Task: estimate the mBEEF result for MoW3Os2Te8 in P1.
Answer: hole eff. mass (directional harmonic avg.) 0.540 m_e

Q: What does r²SCAN+D3(BJ) give for Ti2Mo2S7Te in P3m1, #156?
A: The electronic density of states near the Fermi level (within about 0.4 eV) is 0.302 states/eV per atom, the spin polarisation in the vicinity of the Fermi level is 24.68 % and the largest on-site spin moment is 0.520 μ_B.

Task: estimate the r²SCAN+rVV10 result for Ir5CuAl4(110) in P4/mmm, #123 (film thickness 6.3 Å) (remark: doubtful: it includes the strain energy of another functional's geometry).
Answer: surface energy 2.68 J m-2

Q: What does HSE12s give for a neutral Al monovacancy (VAl) in FeAlSi in I4mm, #107 (27-atom simulation cell)?
A: The electronic density of states near the Fermi level (within about 0.4 eV) is 0.196 states/eV per atom, the spin polarisation in the vicinity of the Fermi level is 6.40 %, the net magnetic moment of the simulation cell (spin only) is 14.24 μ_B and the largest on-site spin moment is 2.446 μ_B.

Q: What does HSE06 give for Cd4MgZnS6 in P1?
A: The mixing energy relative to Cd2MgS3 and Cd2ZnS3 in the Cc structure is 1.233 meV/atom.

Q: What does BEEF-vdW give for Ti4MnFe2Pd in P4/mmm, #123 (remark: doubtful: it includes the strain energy of another functional's geometry)?
A: The mixing energy relative to Ti4Mn3Pd and Ti4Fe3Pd in the P4/mmm structure is -26.64 meV/atom.

Task: estimate the vdW-DF-C09 result for Ta4TiC5(010) in Immm, #71 (film thickness 8.8 Å).
Answer: electronic density of states near the Fermi level (within about 0.2 eV) 0.311 states/eV per atom

Task: estimate the r2SCAN result for Mn5Ge3 in Im-3m, #229 (remark: doubtful).
Answer: atomic volume 14.6 A^3/atom

Q: What does PET-OMat-S (machine-learned potential) give for LiTl2TiCl6 in P-3m1, #164 (remark: without LO-TO splitting)?
A: The highest Γ-point phonon frequency is 357 cm-1.

Q: What does TM give for an isolated sheet of Hf2SnS6 in P-31m, #162 (3-layer slab)?
A: The ionization potential (IP) is 6.65 eV.

Q: What does r²SCAN+SOC give for Pt substituting for Rh in Zr6RhSn in Pm-3 (1 in 4)?
A: The electronic density of states near the Fermi level (within about 0.4 eV) is 1.043 states/eV per atom.

Q: What does LDA give for a substitutional Bi impurity at the Sb site (BiSb) (next to 1 Al and 3 In) in In5AlAs4Sb2 in P1, #1 (on 1 of 4 sublattice sites) (remark: doubtful: it includes the strain energy of another functional's geometry)?
A: The ΔE_sub is 0.42 eV.